Calculations on Al(CH3)I2(ads) → Al(CH3)I(ads) + I(ads) on the Mo(110) surface with rev-vdW-DF2 (remark: this method missed its lab check; a bond is so stretched that an adsorbate may be little more than its pieces; a pose with a barely broken bond is lower) yield an activation energy from the adsorbed reactant of 0.16 eV.

With r²SCAN+rVV10//rev-vdW-DF2, we obtain for the reaction Si3H8* → SiH3SiHSiH3* + H* on Si-terminated C54-TiSi2(111) precovered with 4.4 CH3CH(CH3)O per nm² (1.36 nm² cell) (remark: the same calculation in rev-vdW-DF2 missed its lab check on clean surfaces' barriers; the surface itself rearranges; the layer rearranges into a lower form than its reference; an adsorbed state may be short-lived; it may split as it lands; the layer has a lower arrangement that the search missed; counts from the reactant's rearranged layer; the top may be too high, as its layer is in a higher form than the reactant's; the search may have missed a lower arrangement of the layer) an activation energy from the adsorbed reactant of 1.82 eV.

With r²SCAN+rVV10//rev-vdW-DF2, we obtain for the reaction Ru(CH3)Cp(CO)2* → Ru(CH3)(CO)2* + (Cp)* on Ru(0001) precovered with 6.3 CH3 per nm² (1.59 nm² cell) (remark: the same calculation in rev-vdW-DF2 missed its lab check on clean surfaces' barriers; the layer rearranges into a higher form than its reference, and a lower one may exist; the search may have missed a lower arrangement of the layer; a lower path may have been missed; only an estimate, as no saddle converged) an activation energy from the adsorbed reactant of 2.20 eV and an E_TS relative to the gas-phase reactant of 0.58 eV.

With RPBE//rev-vdW-DF2, we obtain for SiF3CH3* dissociation to SiF2CH3* + F* over Si-terminated HfSi(210) (lattice constants b < c < a) (remark: DFT didn't follow the whole path) an activation energy from the adsorbed reactant of 0.66 eV and an E_TS relative to the gas-phase reactant of 0.66 eV.

Calculations on the reaction Ru(Me-amd)2(CO)2* → Ru(CH3NC(CH3)NCH2)(Me-amd)(CO)2* + H* on Al/Ru-terminated RuAl(110) (Me-amd: N,N'-dimethylacetamidinate) with RPBE//rev-vdW-DF2 yield an activation energy from the adsorbed reactant of 0.38 eV and an E_TS relative to the gas-phase reactant of -0.27 eV.

With rev-vdW-DF2, we obtain for the reaction Al(CH3)2Cl* → Al(CH3)Cl* + CH3* on Al/Ni-terminated NiAl(110) precovered with 3.0 Me-amd per nm² (1.64 nm² cell, Me-amd: N,N'-dimethylacetamidinate) (remark: this method missed its lab check on clean surfaces' barriers) an activation energy from the adsorbed reactant of 0.77 eV.

Calculations on CH3CHCHC* → CH2CHCHC* + H* on the Si-terminated (10-11) surface of hexagonal MoSi2 with optB88-vdW//rev-vdW-DF2 (remark: the same calculation in rev-vdW-DF2 missed its lab check) yield an activation energy from the adsorbed reactant of 1.27 eV.

Calculations on the reaction Al(N(CH3)2)(Cp)* → Al(N(CH3)2)* + (Cp)* on Al-terminated D023-ZrAl3(110) with optB88-vdW//rev-vdW-DF2 (remark: the same calculation in rev-vdW-DF2 missed its lab check) yield an activation energy from the adsorbed reactant of 0.55 eV.

Calculations on OCHC(C)CHO* → CCCHO* + HCO* on Ir(100) with rev-vdW-DF2 (remark: this method missed its lab check) yield an activation energy from the adsorbed reactant of 0.98 eV.

With optB88-vdW//rev-vdW-DF2, we obtain for the reaction Ni(tmeda)Cl2* → Ni(CH3N(CH2)CH2CH2N(CH3)CH3)Cl2* + H* on Ni/Si-terminated NiSi(111) precovered with 5.2 Cl per nm² (1.54 nm² cell, tmeda: tetramethylethylenediamine) (remark: the same calculation in rev-vdW-DF2 missed its lab check on clean surfaces' barriers; the layer rearranges into a higher form than its reference, and a lower one may exist; the search may have missed a lower arrangement of the layer) an activation energy from the adsorbed reactant of 2.02 eV and an E_TS relative to the gas-phase reactant of 0.62 eV.

Calculations on the reaction AlH3(N(CH3)3)* → AlH3* + N(CH3)3* on Al-terminated Al3Ta(110) precovered with 7.2 Cl per nm² (1.4 nm² cell) with optB88-vdW//rev-vdW-DF2 (remark: the same calculation in rev-vdW-DF2 missed its lab check on clean surfaces' barriers; the surface itself rearranges; an adsorbed state may be short-lived; the layer has a lower arrangement that the search missed; may include a further rebuilding of the surface; further bonds break past the saddle) yield an activation energy from the adsorbed reactant of 1.27 eV.

Calculations on the reaction Rh(EtCp)(cod)* → Rh(EtCp)* + cod* on Rh(111) precovered with 5.7 NH per nm² (1.57 nm² cell, cod: 1,5-cyclooctadiene) with RPBE//rev-vdW-DF2 (remark: the barrier may be too high, as the path starts above the reactants' lowest state; DFT didn't follow the whole path; the reactant is unbound in this method, so this means little) yield an activation energy from the adsorbed reactant of 3.14 eV.

With optB88-vdW//rev-vdW-DF2, we obtain for the surface reaction AlH(CH3)2_ad → Al(CH3)2_ad + H_ad on Al-terminated Al3Ti(110) in the presence of 6.4 coadsorbed I per nm² (surface cell area 1.4 nm²) (remark: the same calculation in rev-vdW-DF2 missed its lab check on clean surfaces' barriers; the surface itself rearranges; the layer rearranges into a lower form than its reference; an adsorbed state may be short-lived; the layer has a lower arrangement that the search missed; the barrier may be far too high, as the path may not begin at the reactant's lowest pose; counts from the reactant's rearranged layer; the top may be too high, as its layer is in a higher form than the reactant's) an activation energy from the adsorbed reactant of 0.44 eV.

Calculations on the reaction AlH2(hfac)* → AlH(hfac)* + H* on Al/Cu-terminated θ-CuAl2(101) (hfac: hexafluoroacetylacetonate) with RPBE//rev-vdW-DF2 (remark: the barrier may be too low, as DFT didn't follow the whole path) yield an activation energy from the adsorbed reactant of 0.40 eV and an E_TS relative to the gas-phase reactant of 0.11 eV.

Calculations on CH4(ads) → CH3(ads) + H(ads) on Al-terminated Ni2Al3(10-11) with RPBE//rev-vdW-DF2 yield an activation energy from the adsorbed reactant of 1.25 eV and an E_TS relative to the gas-phase reactant of 1.30 eV.

With RPBE//rev-vdW-DF2, we obtain for NiCl2* → NiCl* + Cl* on the Ni-terminated δ-Ni2Si(100) surface (b < a < c setting) with 9.6 O/nm² preadsorbed (surface cell area 1.05 nm²) (remark: the surface itself rearranges; an adsorbed state may be short-lived; it may split as it lands; the layer has a lower arrangement that the search missed; the barrier may be too high, as the path starts above the reactants' lowest state; the layer rearranges into a higher form than its reference, and a lower one may exist; may include a further rebuilding of the surface; the saddle is mainly another motion than the bond's breaking) an activation energy from the adsorbed reactant of 0.78 eV.